| Crystal | Case | Method | Remark | Initial-state Zn 1s binding-energy shift (relative to its element's mean in the defect-free film) [eV] | Initial-state Zn 1s binding-energy shift (relative to the same atom without the defect) [eV] |
|---|---|---|---|---|---|
| amorphous InGaZnO4 of low density (5.24 g/cm³) | Zn atom (bonded to 4 O; 3.49 Å from the defect) at an O vacancy holding one H (charge +1; as H on metal; the missing O was bonded to 1 In, 1 Ga and 1 Zn; nearest metals In at 2.1 Å, Zn at 2.4 Å, Ga at 3.3 Å, In at 3.5 Å and Zn at 3.7 Å) | r2SCAN meta-GGA | not checked against measurements; a learned potential made the glass; includes a lasting rearrangement of the glass; without the cell's charged background, about 0.2 eV higher per unit of positive charge; with the core hole its sign may differ | -0.05 | -0.06 |